Computed values

crystal; space group; system; functional; remark; result
Ca2YZn3(110) slab; No. 123; 7.6 Å thick film; DFT-r2SCAN; doubtful; electronic DOS in a window of about ±0.2 eV centered on the Fermi energy 0.926 states/eV per atom
Zr2S; P-3m1; (11-20) surface, 7.0 Å film; HISS; -; work function 3.24 eV
Li4Sr4AsP3; No. 6; -; DFT-PBEsol; -; m_e* 0.48 m_e
LaScZn4; No. 216; substitutional zirconium impurity at the scandium site, 1 out of 4; TM; -; electronic DOS in a window of about ±0.4 eV centered on the Fermi energy 0.700 states/eV per atom
Au7Ag2In2; C2/m; neutral Ag-on-Au antisite (10-fold site), 33-atom cell; DFT-PBEsol; -; electronic DOS in a window of about ±0.4 eV centered on the Fermi energy 0.315 states/eV per atom
TaNb3Ru6; Amm2; -; DFT-PBEsol; -; E_f -0.13 eV/atom
RbAlPH(11-20) slab; No. 186; 9.9 Å thick film; r²SCAN+rVV10; -; conduction band minimum below the vacuum level 1.69 eV
MgCd3Zn2O6; No. 6; substitutional lanthanum impurity at the magnesium site, 1 out of 4; DFT-r2SCAN; -; energy of substitution -2.05 eV
Al2S2Se; No. 109; neutral missing sulfur atom, 40-atom supercell, elemental reference states; AM05; doubtful: it includes the strain energy of another functional's geometry; formation energy 3.39 eV
HfFeGe; I4/mmm; -; r²SCAN+rVV10; -; total magnetic moment per atom 0.85 μB per atom
Cs3RbNi2Bi4; No. 38; -; DFT-PBEsol; -; E_mix (ref. Cs2NiBi2 and Rb2NiBi2, both Cmcm) -3.185 meV/atom
YScSb(100) slab; No. 129; 6.4 Å thick film; HSE03; -; electronic DOS in a window of about ±0.2 eV centered on the Fermi energy 1.041 states/eV per atom
Nb2F5; No. 229; neutral missing niobium atom, 42-atom host supercell; DFT-PBEsol; doubtful: the average over energy may be far from the value at the Fermi level itself, and can even change the other way; electronic DOS in a window of about ±0.4 eV centered on the Fermi energy 0.263 states/eV per atom
In2Te3; R-3c; (10-11) surface, 12.2 Å film; rMS-RPBEl; -; ionization potential 5.03 eV
YCo2P2; P4/nmm; (100) surface, 3.9 Å film; DFT-r2SCAN; -; specific surface energy 1.44 J/m^2
Ag8Sb; No. 139; -; DFT-r2SCAN; -; E_f 0.03 eV/atom
MgAu3Zn4; C2/m; (010) surface, 9.1 Å film; BEEF-vdW; -; work function 4.39 eV
Mg8Ag6AlGa; No. 139; -; MS1; doubtful: it includes the strain energy of another functional's geometry; E_f -0.25 eV/atom
tetragonal BaTiO3; -; substitutional magnesium impurity at the titanium site, 12.5% Mg-doped; DFT-r2SCAN; -; "unit-cell edge length a 4.005 Å; cell parameter along the c axis 4.073 Å; average bond length at the dopant site (6 nearest neighbors) 2.112 Å; lattice volume change on a per-atom basis 0.919 %"
Ba2Pt; R-3m; (11-20) surface, 9.0 Å film; DFT-PBEsol; -; work function 2.35 eV
PdAu7Ag4; No. 2; neutral missing gold atom (site 2 of 4), 24-atom host supercell; SOGGA; -; electronic DOS in a window of about ±0.4 eV centered on the Fermi energy 0.303 states/eV per atom
MnFe4Ni(010) slab; No. 38; 5.7 Å thick film; DFT-PBEsol; -; specific surface energy 2.71 J/m^2
Mn2Ge(100) slab; No. 139; 8.8 Å thick film; DFT-r2SCAN; -; total magnetic moment per atom 2.47 μB per atom
cotunnite-type MnF2; Pnma; (010) surface, 10.5 Å film; N12; not the ground state; largest single-site spin moment (m_max) 4.558 μ_B